Sn2Si4C5Ge (Cm) | RPBE (remark: doubtful: it includes the strain energy of another functional's geometry) | E_f: 0.43 eV per atom
MnP-type PtSi, neutral platinum vacancy (V(Pt)), 32-atom cell, Si-rich growth conditions | PBEsol | formation energy E_f: 0.38 eV
tetragonal YOF(100) surface, 7.6 Å slab | r2SCAN | ionization potential (IP): 5.51 eV
rhombohedral Ba2N (R-3m) | PBE | N(E) within ~0.2 eV of E_F: 0.644 states/eV per atom | mean Fermi velocity ⟨v_F⟩: 2.772 10⁵ m/s
tetragonal SiS2 (P4_2/nmc), sheet, 3-layer slab | r²SCAN+D3(BJ) | hole effective mass m_h* harmonically averaged over directions: 0.623 m0
chalcopyrite CuAlS2(110) surface, 5.7 Å slab | PBEsol | conduction band minimum below the vacuum level: 4.63 eV
Zr4S6TeSe, sheet | PBEsol | conduction band minimum below the vacuum level: 5.26 eV
orthorhombic Ge2N2O(010) surface (Cmc2_1), 5.8 Å slab | PBEsol | surface energy: 1.62 J/m^2
monoclinic Hf4Zr4SiCN6 (P2/m) | PBE | calculated band gap: 0.00 eV
orthorhombic ordered AlTa0.25Nb0.75O4 (Immm), neutral niobium on the aluminum site (Nb(Al)) (site 2 of 2), 24-atom supercell | PBE0@PBE | calculated largest gap near E_F: 2.536 eV | calculated E_LUMO − E_HOMO: 2.178 eV
monoclinic ordered Sn0.25Ge0.75F2 (C2) | PET-MAD-S 1.6 (machine-learned potential) | speed of sound (shear waves, polycrystal): 1.283 km s⁻¹ | elastic Debye temperature θ_D: 167.0 K
monoclinic ordered ZnS0.5Se0.5 (Cm), neutral sulfur vacancy (V(S)) (site 1 of 3), 36-atom supercell | HSE06 | calculated largest gap near E_F: 3.150 eV | calculated E_LUMO − E_HOMO: 3.150 eV
tetragonal ordered ZnS0.8Te0.2 (I-4m2) | PBEsol | lowest zone-center optical phonon frequency (negative if imaginary): 48.38 cm^-1
monoclinic ordered Sb2Se1.5Te1.5 (C2/m) | r2SCAN (remark: doubtful: it includes the strain energy of another functional's geometry) | E_f: -0.18 eV per atom
In2GaSb3 (P3m1), (11-20) surface, 4.5 Å film | LDA (remark: doubtful: it includes the strain energy of another functional's geometry) | surface energy: 0.49 J/m^2
hexagonal Ni4InSb(11-20) surface (P-6m2), 8.4 Å slab | LDA | surface energy: 1.39 J/m^2
BiSeI (Pnma), (010) surface, 8.4 Å film | MACE-MPA-0 (machine-learned potential) | surface energy: 0.19 J/m^2
rock-salt VC (Fm-3m), niobium-on-vanadium substitution (Nb(V)), substituted fraction x = 1/16 | LDA | N(E) within ~0.4 eV of E_F: 0.555 states/eV per atom
RhCu (P-6m2) | LDA (remark: doubtful) | spin polarization P close to the Fermi level: -7.53 % | largest atomic spin magnetic moment: 0.171 Bohr magnetons
trigonal AlBNP(11-20) surface (P3m1), 6.3 Å slab | HSE06@PBE | calculated band gap: 2.77 eV
A15 V3Ga | BLYP (remark: doubtful) | N(E) within ~0.4 eV of E_F: 1.493 states/eV per atom | spin polarization P close to the Fermi level: -2.47 %
beta-NaAlO2(010) surface, 10.6 Å slab | PBE | nearest-neighbor distance averaged over all atoms: 1.887 Å | separation of the film's two opposite outermost atomic planes: 9.339 Å | minimum interatomic distance: 1.686 Å
L10 AgAu (P4/mmm) | PET-MAD-S 1.6 (machine-learned potential) | bulk elastic modulus: 104 GPa
tetragonal ordered Ba0.5Sr0.5ZrO3(100) surface (I-42m), 5.9 Å slab | PET-OMAD-S (machine-learned potential) | surface energy: 1.01 J/m^2